At the r2SCAN, with independent particles level, orthorhombic Ti₂FeRu₂Rh₃B₂ (Pbam) shows an imaginary part of the film's refractive index at 365 nm of 3.62 and an optical constant n of the film at a wavelength of 365 nm of 2.95.